Computed values

Compound, Case, Method, Remark, Isotropic hyperfine parameter A_iso of ¹⁴N [MHz], Dipolar hyperfine coupling T of ¹⁴N (A∥ = A_iso + 2T) [MHz]
β-Si₃N₄, "P_Si center, charge -2, spin 1/2, about C1 symmetry, nucleus: N with 3 Si at 1.72 to 1.75 Å, 3.04 Å from the atom with the most spin", r2SCAN on HSE06 geometries, this charge is never the stable one; in a test radical the isotropic part was over 25% off the all-electron value, 5.38, 1.85